Computed values

compound, case, functional, remark, result
"tetragonal (P42/nmc) ZrO₂ with Ge on 6.25% of the cation sites, the dopants occupying adjacent cation planes in turn, normal to the c axis of the polar phase", "stress-free, Zr30Ge2O64 cell", HSE06, not checked against measurements, calculated band gap (counting any defect levels) 5.8 eV
antipolar o-ZrO₂ (Pbca) with Sn substituted at 6.25% of the cation sites, "stress-free, one quasi-random Zr30Sn2O64 cell", r2SCAN, not checked against measurements, calculated band gap (counting any defect levels) 4.2 eV
Ca-substituted polar orthorhombic ZrO₂ with Ca on 3.12% of cation sites and 1.56% of the O sites vacant to compensate it, "(001) film at -2% biaxial strain, one quasi-random Zr31CaO63 cell, uniform polarization reversal with oxygen crossing the cation planes, through Pbcm", HSE06 on r2SCAN+rVV10 geometries, -, calculated band gap (at the transition state) 4.7 eV
perovskite BaTiO3 with 2 Ca for Ba in 8 formula units, "one quasi-random cell, stress-free, space group P4mm", r2SCAN+rVV10, not checked against measurements, calculated band gap 2.3 eV
polar orthorhombic (Pca21) Hf0.5Zr0.5O2 with Ti on 6.25% of the cation sites, "clamped to the polar phase's (111) plane at 0% biaxial strain, in its own lowest orientation, one quasi-random Hf15Zr15Ti2O64 cell", r2SCAN+rVV10, not checked against measurements, calculated band gap (counting any defect levels) 3.4 eV
layered hexagonal (held flat) Al0.75Sc0.25N with Ga on 16.7% of the cation sites, "clamped to the wurtzite phase's (0001) plane at 0% biaxial strain, one quasi-random Al28Sc12Ga8N48 cell", r2SCAN, the same calculation in HSE06 missed its lab check, calculated band gap (counting any defect levels) 2.2 eV
"layer-doped Pca21 ZrO₂ (La cation fraction 6.25%, adjacent cation planes parallel to the ab plane filled in succession, charge compensated by vacancies on 1.56% of the O sublattice)", "stress-free, Zr30La2O63 cell", HSE06 on r2SCAN+rVV10 geometries, not checked against measurements, calculated band gap (counting any defect levels) 5.0 eV
Y-substituted polar orthorhombic Hf₀.₅Zr₀.₅O₂ with Y on 6.25% of cation sites and 1.56% of the O sites vacant to compensate it, "(001) film at 0% biaxial strain, one quasi-random Hf15Zr15Y2O63 cell, uniform polarization reversal with the polar and spacer layers swapping roles", HSE06 on r2SCAN+rVV10 geometries, -, calculated band gap (at the transition state) 5.2 eV